Simulation summary

chalcopyrite CuInSe$_2$, Sn incorporated on the In sublattice ($\mathrm{Sn_{In}}$)
functional: hybrid DFT (HSE06)
remark: further charges may be stable
(+/0) thermodynamic transition level above the valence band edge: 0.86 eV
(+/0) thermodynamic transition level below the conduction band edge: 0.00 eV

akimotoite (MgSiO$_3$), missing Mg atom ($\mathrm{v_{Mg}}$)
functional: hybrid DFT (HSE06)
(−/2−) thermodynamic transition level above the valence band edge: 1.65 eV
(−/2−) thermodynamic transition level below the conduction band edge: 6.49 eV